Calculated properties

crystal & space group & system & functional & remark & result \\
\hline
monoclinic hafnium dioxide & P2$_1$/c, No. 14 & nearest-neighbor Zr$_{\mathrm{Hf}}$–F$_{\mathrm{O}}$ pair, charge 0, spin 1/2, on the O site with 3 Hf at a mean 2.08 Å, about C1 symmetry, nucleus: O with 3 Hf at 2.12 to 2.25 Å and 1 Zr at 2.24 Å, 2.24 Å from the atom with the most spin & r2SCAN on HSE06 geometries & in a test radical the isotropic part was over 25% off the all-electron value & isotropic part of the ¹⁷O hyperfine tensor -3.61 MHz; electron–nuclear dipolar coupling constant T for ¹⁷O (A∥ = A$_{iso}$ + 2T) -5.91 MHz \\
alpha-aluminium oxide & R$\bar{3}$c, No. 167 & nearest-neighbor Zr$_{\mathrm{Al}}$–Ge$_{\mathrm{Al}}$ pair, charge -1, spin 1/2, about C3 symmetry, nucleus: O with 4 Al at 1.81 to 2.02 Å, 4.2 Å from the atom with the most spin, mean of 3 alike & HSE06 hybrid DFT & - & isotropic part of the ¹⁷O hyperfine tensor -3.82 MHz; electron–nuclear dipolar coupling constant T for ¹⁷O (A∥ = A$_{iso}$ + 2T) -0.46 MHz; Voronoi spin population of the atom 0.003 electrons; net p-electron spin within the atom's projector augmented-wave sphere 0.002 electrons \\